Simulation summary

Crystal; Case; Method; Integrated spin density summed over all As sites [electrons]; Integrated spin density summed over all Ga sites [electrons]; Integrated spin density summed over all Mn sites [electrons]
ZB GaAs; point defect Mn_Ga, defect charge 0, total spin 2, approximate point group C3v; DD-PBE0 on HSE06 geometries; -0.49; 0.10; 4.39